Calculated properties

formula & symmetry & functional & result \\
\hline
RhNb4S8 & P63/mmc & r²SCAN & number of 4d electrons per rhodium atom in filled states 7.9; band center ε_4d − E_F of occupied Rh states -3.38 eV; number of 4d electrons per niobium atom in filled states 4.1; number of 3p electrons per sulfur atom in filled states 4.4; band center ε_3p − E_F of occupied S states -4.04 eV \\
CaZrRh & P4/nmm, no. 129 & r²SCAN & Ca 3d PDOS at E_F (states/eV/Ca atom) 0.57; Zr 4d PDOS at E_F (states/eV/Zr atom) 1.52; Rh 4d PDOS at E_F (states/eV/Rh atom) 0.39 \\